Ba2ZrTiO6 (Amm2) was studied in PBEsol, where its E$_{form}$ equals -3.28 eV per atom. Within r²SCAN+rVV10, Ca$_{2}$Cr$_{2}$O$_{5}$ (Pbam) (+2% biaxial strain parallel to (001)) (remark: not the ground state) is found to have a largest local magnetic moment (spin contribution) of 2.302 μ_B. Within LDA, an ultrathin sheet of WSSe (remark: doubtful) is found to have a CBM depth below vacuum of 4.19 eV. Within rSCAN, ordered Sr$_{0.5}$Ca$_{0.5}$ZrO$_{3}$ (P4/mmm) (remark: doubtful) is found to have a hole effective mass (harmonic mean over directions) of 1.282 m₀.